{"formula": "Ba3In2P4", "sg": "C2/c", "xc": "DFT-PBE", "formation energy [eV/atom]": -0.84}